Formula & Case & Theory & Remark & Result \\
\hline
sigma-5 (210)[001] symmetric tilt grain boundary in fcc Cu with Si impurity & one solute per 0.86 nm² of boundary area & RPBE & only its sign in r2SCAN was checked against measurements & free-surface minus interface segregation energy per solute atom (Rice-Wang, negative = embrittling), with the solute at its as-cleaved surface site 0.10 eV \\
Sn at the symmetric [1$\bar{1}$00] tilt grain boundary with (11$\bar{2}$2) boundary plane in hcp Ru & one solute per 0.95 nm² of boundary area & r2SCAN & only its sign was checked against measurements; the host has moments that may be an artifact & ΔW$_{sep}$ per solute atom (Rice-Wang), solute at the most stable site of either fracture surface, negative for embrittlement -2.32 eV; change in work of separation per area, solute in the most favourable surface site on either side of the fracture -0.39 J/m^2 \\
N segregant at the Ti-terminated Ru(0001)/TiN(111) coincidence interface & area per solute 1.01 nm², supercell with 16:13 surface cells, rotation angle 13.9°, in-plane strains in TiN of 0.3% and 0.3% & r2SCAN & this method missed its lab check; an idealized interface, with no sites tried inside the TiN; the conductor would break within itself first & Rice-Wang change in work of separation per solute atom, solute on the TiN fracture surface (negative if embrittling) -1.49 eV; solute effect on work of separation, ΔW$_{sep}$ per unit area, solute on the TiN cleavage surface -0.24 J/m^2 \\
S substituting for Sc at the coincidence interface of Al3Sc(111) with Ti-terminated TiN(111) & one solute atom per 0.87 nm², matched at 1:4 surface cells, rotated by 0°, TiN strained by -3.4% and -3.4% & RPBE & the same calculation in r2SCAN missed its lab check; an idealized interface, with no sites tried inside the TiN; the conductor would break within itself first & Rice-Wang change in work of separation per solute atom, solute on the Al$_3$Sc fracture surface (negative if embrittling) 0.16 eV \\
Ir(111)/Si-terminated 3C-SiC(111) coincidence interface containing F & area per solute 0.77 nm², supercell with 4:3 surface cells, rotation angle 30°, in-plane strains in SiC of 1.9% and 1.9% & PBEsol & the same calculation in r2SCAN missed its lab check; an idealized interface, with no sites tried inside the SiC; the conductor would break within itself first; includes a transfer of charge that parted faces wouldn't have & Rice-Wang change in work of separation per solute atom, solute on the SiC fracture surface (negative if embrittling) -5.17 eV \\
interstitial H at the coincidence interface of Al-terminated θ-CuAl2(001) with O-terminated α-quartz SiO2(0001) & area per solute 1.08 nm², supercell with 3:5 surface cells, rotation angle 15°, in-plane strains in SiO$_2$ of 3.5% and -0.4% & r2SCAN & this method missed its lab check; an idealized interface, with no sites tried inside the SiO2; the partner has distorted; the conductor would break within itself first; the fracture surfaces are metastable; the bare oxygen-rich face may have a lower form & Rice-Wang change in work of separation per solute atom, solute on the CuAl$_2$ fracture surface (negative if embrittling) 0.22 eV; solute effect on work of separation, ΔW$_{sep}$ per unit area, solute on the CuAl$_2$ cleavage surface 0.03 J/m^2 \\
S substituting for Al at the Σ5 (310)[001] symmetric tilt grain boundary in L12 Al3Sc & one solute atom per 1.06 nm² & r2SCAN & not checked against measurements & ΔW$_{sep}$ per solute atom (Rice-Wang), solute at the most stable site of either fracture surface, negative for embrittlement -1.20 eV; change in work of separation per area, solute in the most favourable surface site on either side of the fracture -0.18 J/m^2; fracture-surface segregation energy, lowest over the sites of both surfaces, relative to substitutional solute in bulk Al$_3$Sc (negative = attractive) -3.13 eV \\
sigma-5 (210)[001] symmetric tilt grain boundary in fcc Rh with Cu impurity & one solute per 0.81 nm² of boundary area & r2SCAN & only its sign was checked against measurements; the host has moments that may be an artifact & ΔW$_{sep}$ per solute atom (Rice-Wang), solute at the most stable site of either fracture surface, negative for embrittlement -0.55 eV; change in work of separation per area, solute in the most favourable surface site on either side of the fracture -0.11 J/m^2 \\